DFT results

At the HSE level, Y on La's site in hexagonal La2O3 (space group P-3m1) (charge -1, spin 1/2, about Cs symmetry, nucleus: La with 7 O at 2.35 to 2.83 Å, 3.83 Å from the atom with the most spin, mean of 2 alike) (remark: hardly checked against measurements for such a metal; the defect's images may have set the spin's place; the orbital term is left out, and may be large; the isotropic part lacks core polarization) shows an isotropic part of the ¹³⁹La hyperfine tensor of -9.45 MHz and an anisotropic ¹³⁹La hyperfine coupling constant b (A∥ = a + 2b) of 3.83 MHz.